Na2TaH6 (space group P-62m) by DFT (r2SCAN) -> plasma energy ħω_p (r2SCAN) 3.03 eV, electrical resistivity of a square nanowire 8 nm wide at 300 K (r2SCAN) 62.6 μΩ cm, electrical resistivity due to phonon scattering at 77 K, calculated with Ziman's formula and the r2SCAN functional 9.33 μΩ cm, Drude mean free time of electrons at 300 K from the r2SCAN functional 8.1 fs, phonon-limited temperature coefficient of resistivity α (r2SCAN, 300 K) 0.451 % per K, resistivity anisotropy ρ_max/ρ_min (r2SCAN) 1.68